compound	symmetry	theory	result
CrMoPt2Pd2	Pmm2	GGA-PBEsol	electronic density of states near the Fermi level (within about 0.4 eV) 0.830 states/eV per atom
Cd9AlZn14O24	P31m	GGA-PBEsol	calculated gap between the highest occupied and lowest unoccupied levels 0.000 eV